Crystal	Space group	System	Functional	Remark	Formation energy [eV]
Ag3FrRb2Sb2	R-3m, rhombohedral	neutral Ar at an interstitial site, 32-atom cell, from the pure elements	HSE06	doubtful: it includes the strain energy of another functional's geometry	2.15
B2Fe2O5	P-1, triclinic	neutral vacancy on the O sublattice (site 2 of 5), 36-atom cell, from the pure elements	HSE06	doubtful: it includes the strain energy of another functional's geometry	5.09